Simulation summary

tetragonal Cu4Zn5 (space group I4/mmm), -1% biaxial strain parallel to (001); r2SCAN; unit-cell parameter a 8.066 Å; c 3.499 Å; density ρ 8.478 g/cm3; average nearest-neighbor distance 2.563 Å; distance from zinc to the closest atom in its first coordination shell 2.559 Å; longest Zn bond length in the first coordination shell 2.783 Å
akimotoite (MgO3Si); HSE06; unit-cell parameter a 4.724 Å; c 13.55 Å; density ρ 3.820 g/cm3; average nearest-neighbor distance 1.808 Å; distance from silicon to the closest atom in its first coordination shell 1.763 Å; longest Si bond length in the first coordination shell 1.821 Å [measured: a = 4.736, c = 13.55 Å (akimotoite (ilmenite type), 298 K), density = 3.82 g/cm³ (ilmenite, single crystal)]
Fe5CoNi (space group R3m), +1.5% biaxial strain in the (10-10) plane; PBEsol (remark: doubtful); unit-cell parameter a 2.423 Å; c 42.50 Å; density ρ 9.057 g/cm3; average nearest-neighbor distance 2.423 Å; distance from cobalt to the closest atom in its first coordination shell 2.423 Å; longest Co bond length in the first coordination shell 2.499 Å
tetragonal AgIn4Ta5 (space group P4/mmm), at a pressure of 16 GPa; r2SCAN; unit-cell parameter a 2.845 Å; c 21.48 Å; density ρ 14.06 g/cm3; average nearest-neighbor distance 2.845 Å; distance from silver to the closest atom in its first coordination shell 2.845 Å; longest Ag bond length in the first coordination shell 2.851 Å